Calculated properties

PBEsol on r2SCAN geometries run on cubic Ni3Si (trinickel silicide) (No. 221), Au hopping between interstitial positions (remark: not checked against measurements) finished: migration barrier (in all three dimensions) = 1.68 eV, solution energy at the highest saddle (against bulk Au) = 6.35 eV